First-principles data

According to PET-OMat-S (machine-learned potential), BiMnSbO6 in P312 (remark: doubtful: the cell and its end members may not have kept one structure) has a mixing energy relative to MnSb2O6 and MnBi2O6 in the P-31m structure of 7.118 meV per atom.